Simulation summary

magnesium oxide in Fm3̄m, Hg at the Mg position (HgMg), charge +2, spin 1, about Oh symmetry, nucleus: Mg with 6 O at 2.05 to 2.16 Å, 3.05 Å from the atom with the most spin, mean of 12 alike by PBEsol on HSE06 geometries (remark: the isotropic part lacks core polarization) -> isotropic ²⁵Mg hyperfine coupling a 0.54 MHz, axial ²⁵Mg hyperfine coupling b (A∥ = a + 2b) -0.06 MHz